Calculated properties

## Hf3Zr2N5 [Immm]
PET-MAD-S 1.6 (machine-learned potential) results
bulk modulus: 220 GPa

## ZrMoN2 [P-6m2]
PET-OMat-S (machine-learned potential) results
bulk modulus: 265 GPa

## Co2NiFe [P4/mmm]
PET-OMat-S (machine-learned potential) results
bulk modulus: 173 GPa

## indium monotelluride [Fm-3m]
MACE-MPA-0 (machine-learned potential) results
bulk modulus: 36 GPa
experiment: bulk modulus 69.7 GPa (6-coordinate)

## CuAu-ordered AlGaAs2 [P-4m2]
DFT (PBEsol) results
bulk modulus: 71 GPa

## SnGeTi2O8 [P3]
rigid-ion Morse (force field) results
bulk modulus: 53 GPa

## BaSr3 [Fm-3m]
DFT (PBEsol) results
bulk modulus: 12 GPa

## Al2NP [P3m1]
PET-OMat-S (machine-learned potential) results
bulk modulus: 113 GPa

## Hf3AlC [Cmcm]
DFT (PBEsol) results
bulk modulus: 149 GPa

## face-centered cubic metallic lead
RPBE results
bulk modulus: 35 GPa
experiment: bulk modulus 44 GPa (298 K)

## In4AlAs2P2Sb [C2]
PET-OMAD-S (machine-learned potential) results
bulk modulus: 57 GPa

## BiGaTe3 [C2/m]
MACE-MPA-0 (machine-learned potential) results
bulk modulus: 32 GPa

## CaMgCl4 [C2/m]
PBE+D4 results
bulk modulus: 22 GPa

## CoAl2 [P-3m1]
PET-OMat-S (machine-learned potential) results
bulk modulus: 99 GPa

## Sr4MoRuO8 [Cmmm]
PET-MAD-S 1.6 (machine-learned potential) results
bulk modulus: 137 GPa

## SiGe5C2 [P-42m]
DFT (PBE) results
bulk modulus: 97 GPa